Task: estimate the PBEsol+DMFT result for RbNiO$_{6}$I (P312).
Answer: max. long-lived d moment (PM state) 0.000 Bohr magnetons and largest instantaneous d-shell moment m$_{inst}$ 1.177 Bohr magnetons

Task: estimate the PBEsol+DMFT result for ordered Hf$_{0.5}$Ti$_{0.5}$NiSi (Amm2).
Answer: max. long-lived d moment (PM state) 0.103 Bohr magnetons, largest instantaneous d-shell moment m$_{inst}$ 1.624 Bohr magnetons and ratio of the quasiparticle effective mass to the band mass 1.157

Task: estimate the PBEsol+DMFT result for VTiSe$_{3}$Te (Pm).
Answer: max. long-lived d moment (PM state) 1.116 Bohr magnetons, largest instantaneous d-shell moment m$_{inst}$ 2.074 Bohr magnetons and ratio of the quasiparticle effective mass to the band mass 1.944

Q: What does PBEsol+DMFT give for MnCu$_{5}$ (Amm2) (remark: not the ground state)?
A: The max. long-lived d moment (PM state) is 3.376 Bohr magnetons and the largest instantaneous d-shell moment m$_{inst}$ is 3.543 Bohr magnetons.

Q: What does PBEsol+DMFT give for Hf4ZrTi3O4 (Cm) (+1.6% biaxial strain in the (010) plane, other dimensions held)?
A: The max. long-lived d moment (PM state) is 0.111 Bohr magnetons, the largest instantaneous d-shell moment m$_{inst}$ is 1.552 Bohr magnetons and the ratio of the quasiparticle effective mass to the band mass is 1.122.

Task: estimate the PBEsol+DMFT result for MgMnTeO$_{6}$ (P312) (at 2 GPa) (remark: not the ground state).
Answer: max. long-lived d moment (PM state) 2.949 Bohr magnetons and largest instantaneous d-shell moment m$_{inst}$ 3.149 Bohr magnetons

Task: estimate the PBEsol+DMFT result for Ni$_{5}$CdAs (P4/mmm).
Answer: max. long-lived d moment (PM state) 0.221 Bohr magnetons, largest instantaneous d-shell moment m$_{inst}$ 0.980 Bohr magnetons and ratio of the quasiparticle effective mass to the band mass 1.603

Task: estimate the PBEsol+DMFT result for CdCo$_{3}$V$_{4}$O$_{12}$ (Im-3).
Answer: max. long-lived d moment (PM state) 2.778 Bohr magnetons and largest instantaneous d-shell moment m$_{inst}$ 2.835 Bohr magnetons

Task: estimate the PBEsol+DMFT result for Sr$_{3}$MgFe$_{2}$O$_{9}$ (P3m1).
Answer: max. long-lived d moment (PM state) 2.854 Bohr magnetons and largest instantaneous d-shell moment m$_{inst}$ 3.122 Bohr magnetons

Q: What does PBEsol+DMFT give for Zr$_{4}$PdPtNi$_{2}$Si$_{4}$ (Pm)?
A: The max. long-lived d moment (PM state) is 0.021 Bohr magnetons and the largest instantaneous d-shell moment m$_{inst}$ is 1.024 Bohr magnetons.

Q: What does PBEsol+DMFT give for Re$_{4}$Fe$_{2}$PtNi$_{3}$ (P4mm) (same cell size and shape as Mn$_{4}$Fe$_{2}$PtNi$_{3}$)?
A: The max. long-lived d moment (PM state) is 1.644 Bohr magnetons and the largest instantaneous d-shell moment m$_{inst}$ is 2.165 Bohr magnetons.

Q: What does PBEsol+DMFT give for CrBiO3 (Pm-3m)?
A: The max. long-lived d moment (PM state) is 2.849 Bohr magnetons and the largest instantaneous d-shell moment m$_{inst}$ is 3.003 Bohr magnetons.

Task: estimate the PBEsol+DMFT result for ZrMo2CrN4 (P3m1).
Answer: max. long-lived d moment (PM state) 2.439 Bohr magnetons and largest instantaneous d-shell moment m$_{inst}$ 2.788 Bohr magnetons

Q: What does PBEsol+DMFT give for Fe$_{3}$Co$_{3}$Ni$_{2}$ (P4mm)?
A: The max. long-lived d moment (PM state) is 2.365 Bohr magnetons and the largest instantaneous d-shell moment m$_{inst}$ is 2.645 Bohr magnetons.

Task: estimate the PBEsol+DMFT result for NbAs (Pnma).
Answer: max. long-lived d moment (PM state) 0.048 Bohr magnetons, largest instantaneous d-shell moment m$_{inst}$ 1.728 Bohr magnetons and ratio of the quasiparticle effective mass to the band mass 1.109

Task: estimate the PBEsol+DMFT result for NiCo$_{6}$Ge (P-6m2) (+1.5% (0001) biaxial strain).
Answer: max. long-lived d moment (PM state) 0.712 Bohr magnetons, largest instantaneous d-shell moment m$_{inst}$ 1.575 Bohr magnetons and ratio of the quasiparticle effective mass to the band mass 2.128

Q: What does PBEsol+DMFT give for V$_{2}$CrRh$_{5}$ (Amm2) (Amm2 configuration, 50% heteroatomic pairs)?
A: The max. long-lived d moment (PM state) is 0.986 Bohr magnetons, the largest instantaneous d-shell moment m$_{inst}$ is 2.380 Bohr magnetons and the ratio of the quasiparticle effective mass to the band mass is 1.522.

Q: What does PBEsol+DMFT give for MgSc2Fe (P4/mmm) (-2% biaxial strain in the (001) plane)?
A: The max. long-lived d moment (PM state) is 0.145 Bohr magnetons, the largest instantaneous d-shell moment m$_{inst}$ is 1.649 Bohr magnetons and the ratio of the quasiparticle effective mass to the band mass is 1.122.

Task: estimate the PBEsol+DMFT result for Fe2AlGe (P4/mmm) (P4/mmm order with 67% unlike pairs).
Answer: max. long-lived d moment (PM state) 0.274 Bohr magnetons, largest instantaneous d-shell moment m$_{inst}$ 1.642 Bohr magnetons and ratio of the quasiparticle effective mass to the band mass 1.444

Task: estimate the PBEsol+DMFT result for ordered TiCo$_{2}$Ga$_{0.5}$Al$_{0.5}$ (P4/mmm) (P4/mmm configuration, 100% heteroatomic pairs).
Answer: max. long-lived d moment (PM state) 0.361 Bohr magnetons, largest instantaneous d-shell moment m$_{inst}$ 1.581 Bohr magnetons and ratio of the quasiparticle effective mass to the band mass 1.688

Q: What does PBEsol+DMFT give for V$_{2}$TiMoS$_{8}$ (Pmm2)?
A: The max. long-lived d moment (PM state) is 0.663 Bohr magnetons, the largest instantaneous d-shell moment m$_{inst}$ is 1.831 Bohr magnetons and the ratio of the quasiparticle effective mass to the band mass is 1.489.

Q: What does PBEsol+DMFT give for NbMn2Fe (P4/mmm)?
A: The max. long-lived d moment (PM state) is 1.804 Bohr magnetons and the largest instantaneous d-shell moment m$_{inst}$ is 2.329 Bohr magnetons.

Q: What does PBEsol+DMFT give for Ti$_{2}$FePtCo$_{2}$Al$_{2}$ (P-4m2)?
A: The max. long-lived d moment (PM state) is 0.545 Bohr magnetons, the largest instantaneous d-shell moment m$_{inst}$ is 1.674 Bohr magnetons and the ratio of the quasiparticle effective mass to the band mass is 1.716.

Q: What does PBEsol+DMFT give for SrCu$_{2}$O$_{3}$ (Cmmm) (uniaxial strain ε = -3% along [001])?
A: The max. long-lived d moment (PM state) is 0.799 Bohr magnetons and the largest instantaneous d-shell moment m$_{inst}$ is 0.922 Bohr magnetons.